Calculated properties

Formula & Symmetry & System & Method & Remark & Result \\
\hline
amorphous In-Ga-Zn oxide (In:Ga:Zn = 3:2:1) & - & O atom (bonded to 2 In and 2 Ga; 2.66 Å from the defect) at interstitial H (charge -1; as H on metal; nearest metals Ga at 1.8 Å, In at 2.0 Å, Zn at 2.4 Å, In at 2.5 Å and Ga at 2.8 Å) & r²SCAN & not checked against measurements; a learned potential made the glass; usually not the lowest form at this charge; includes a lasting rearrangement of the glass; without the cell's charged background, about 0.2 eV higher per unit of positive charge; with the core hole its sign may differ & O 1s XPS binding energy shift (initial-state approximation) referenced to the mean of all O sites in the defect-free film -0.15 eV; initial-state O 1s core-level binding energy shift relative to the same atom in the defect-free structure -0.07 eV \\
Ti-doped polar orthorhombic Hf0.5Zr0.5O2 (Pca2₁) with Ti on 12.5% of cation sites & - & no applied stress, random alloy modelled by one Hf14Zr14Ti4O64 SQS, single-domain, axis convention: 1 the longest axis, 3 parallel to P on the fluorite-referenced branch & HSE & not checked against measurements & piezoelectric tensor component e31 -5.73 C/m²; piezoelectric tensor component e32 -3.47 C/m²; piezoelectric tensor component e15 -0.78 C/m²; piezoelectric tensor component e24 0.36 C/m² \\
AlN (wurtzite), B content 25% of cation sites & - & stress-free, Al36B12N48 SQS supercell, one configuration, monodomain & r²SCAN+rVV10 & not checked against measurements & piezoelectric tensor component e33 1.05 C/m²; piezoelectric tensor component e31 -0.68 C/m²; piezoelectric tensor component e15 -0.14 C/m²; effective piezoelectric stress coefficient e31,f of a clamped film -1.00 C/m² \\
an adlayer of atomic O on Al-terminated Al3Ti(110) & - & 1.4 nm² cell & optB88-vdW//rev-vdW-DF2 & not checked against measurements; the surface itself rearranges; lies above a mixture of thinner and denser layers in rev-vdW-DF2 & integral formation energy per adsorbate at 8.6 nm⁻², referred to gaseous O2 -4.43 eV; integral formation energy per adsorbate at 10.7 nm⁻², referred to gaseous O2 -4.50 eV \\
low-cristobalite SiO2(101) with 4.9 single silanol groups per square nanometre & - & reaction O-H* + BCl3 → O-BCl2* + HCl (first ligand exchange), surface cell area 1.63 nm² & transition-state theory on r²SCAN+rVV10 & this method missed its lab check on barriers; a lower path may exist; other bonds change too & lg(r/s⁻¹) per free surface site, gas → TS, 1 Torr, 100 °C 3.8; lg(r/s⁻¹) per free surface site, gas → TS, 1 Torr, 200 °C 3.1; lg(r/s⁻¹) per free surface site, gas → TS, 1 Torr, 300 °C 2.6; lg(r/s⁻¹) per free surface site, gas → TS, 1 Torr, 400 °C 2.3 \\
layer of adsorbed SiH3 on Si/Ti-terminated C54-phase TiSi2(131) (lattice parameters a < b < c) & - & 1.11 nm² surface supercell & RPBE//rev-vdW-DF2 & not checked against measurements & mean formation energy per adsorbate at 6.3 per nm², against SiH4(g) and H2(g) -0.19 eV; mean formation energy per adsorbate at 8.1 per nm², against SiH4(g) and H2(g) 0.19 eV \\
gas-phase dissociation SnHEt2⁻ → SnEt2⁻ + H & - & - & ωB97M-V//ωB97X-D3(BJ) & not checked against measurements & energy of dissociation at 0 K 2.85 eV \\
surface reaction Ti(C2H5)I3(ads) + H(ads) → TiI3(ads) + C2H6(ads) on γ-TiAl(110), Al-terminated & - & - & RPBE//rev-vdW-DF2 & this method puts whole depositions too far uphill & reaction energy with each species adsorbed separately -0.58 eV \\
polycrystalline C11b WSi2 interconnect line with a 1 nm nonconducting liner & - & AR = 2 (depth/width), T = 295 K, fully diffuse walls (p = 0), grain size equal to line width & PBEsol + spin-orbit coupling + a Boltzmann-Landauer line model & not checked against measurements; some of the line model's inputs missed their lab checks; the grain boundaries' resistance may depend on the cell; the grain boundaries' resistance may not be converged; another form of a grain boundary would change it & resistance per length, 8 nm wide trench 39300 Ω/μm; resistance per length, 10 nm wide trench 17700 Ω/μm; resistance per length, 15 nm wide trench 4530 Ω/μm; resistance per length, 20 nm wide trench 1800 Ω/μm; resistance per length, 50 nm wide trench 115 Ω/μm; resistance per length, 12 nm wide trench 9470 Ω/μm \\
bare W(110) & - & reaction C5H14NSi* + NH3 → SiMe3(NMe2) + NH2* at a full inhibitor layer of (dimethylamino)trimethylsilane (bound by SiMe3(NMe2) → SiC5H14N* + ½ H2; 2.0 per nm²), 1.48 nm² cell, gas at 10 Pa & transition-state theory on rev-vdW-DF2//r²SCAN+rVV10 & r2SCAN+rVV10 missed its lab check on layers' densities and losses; includes a rearrangement of the surface; the loss may only thin the layer & lg(r_net / s⁻¹) per site, competing pathways excluded, T = 150 °C -8.6; lg(r_net / s⁻¹) per site, competing pathways excluded, T = 250 °C -6.9; lg(r_net / s⁻¹) per site, competing pathways excluded, T = 350 °C -5.7; lg(r_net / s⁻¹) per site, competing pathways excluded, T = 450 °C -4.9 \\
IrAl & Pm-3m & chromium on an iridium site at an antiphase domain boundary lying on (110), R = 1/2[1-11], after in-plane sliding away from the ideal structure & r²SCAN & not checked against measurements & segregation energy at the site closest to the fault plane (negative = bound) -0.295 eV \\
two-atom system of uncharged Y and Ir in free space & - & lowest-energy electronic state found & scalar-relativistic r²SCAN & - & ε_HOMO(R = 1.4 Å) -3.34 eV; ε_HOMO(R = 1.5 Å) -3.45 eV; ε_HOMO(R = 1.6 Å) -3.61 eV; ε_HOMO(R = 1.8 Å) -4.02 eV; ε_HOMO(R = 2 Å) -4.26 eV \\
amorphous multicomponent oxide with In, Ga and Zn cations in a mole ratio of 2:1:2 & - & O atom (bonded to 4 In at 2.10 to 2.28 Å), pristine, quenched model 2 & r²SCAN with semicore states & such values missed their lab check; a learned potential made the glass & ¹⁷O quadrupolar coupling constant C_Q -0.90 MHz \\
amorphous InGaZnO4 & - & Ga atom (bonded to 4 O; 3.91 Å from the defect) at an O vacancy (charge 0; the missing O was bonded to 3 In and 1 Ga; nearest metals In at 1.7 Å, In at 2.2 Å, Ga at 2.2 Å, In at 2.3 Å and Ga at 3.5 Å) & r²SCAN & such values missed their lab check; a learned potential made the glass; it may ionize in a larger cell & ⁷¹Ga NMR quadrupolar coupling parameter C_Q 19.6 MHz; electric-field-gradient (EFG) asymmetry η 0.62 \\
Hf0.5Zr0.5O2 in the tetragonal P42/nmc structure with Ga replacing 6.25% of the cations, charge-balanced by vacancies on 1.56% of the O sites & - & on a (001) polar-phase template at -3% epitaxial strain, in its own energetically favored orientation, one Hf15Zr15Ga2O63 quasirandom configuration & r²SCAN+rVV10 & - & mass density 8.302 g/cm3; effective polar-mode frequency 214 1/cm \\
ZB AlN containing 25% calcium and 25% silicon (cation basis) & - & zero external stress, random alloy modelled by one Al24Ca12Si12N48 SQS & GGA-PBEsol & not checked against measurements & a lattice parameter 4.526 angstrom \\